Q: What does GGA-PBEsol give for CHfMoN in P-6, #174?
A: The calculated band gap is 0.00 eV.

Q: What does revPBE give for LaO3Y in P3m1, #156 (at a pressure of 10 GPa)?
A: The calculated band gap is 4.21 eV.